Simulation summary

We ran the Bethe-Salpeter equation (on r²SCAN's bands, from G0W0's gap) on Ga₂SnGeO₂(BO₃)₂ (P2₁/m) (gap: G0W0) and found that its calculated first bright exciton energy (based on the G0W0 gap) is 4.34 eV.
We ran the Bethe-Salpeter equation (on r²SCAN's bands, from G0W0's gap) on Li₂GeO₃ (Cmc2₁) and found that its calculated first bright exciton energy (based on the G0W0 gap) is 6.17 eV.
When hexagonal BN (gap: G0W0) is calculated with the Bethe-Salpeter equation (on r²SCAN's bands, from G0W0's gap), the calculated first bright exciton energy (based on the G0W0 gap) is 5.32 eV.
When Si(OH)2F2 (Pbca) is calculated with the Bethe-Salpeter equation (on r²SCAN's bands, from G0W0's gap), the calculated first bright exciton energy (based on the G0W0 gap) is 10.31 eV.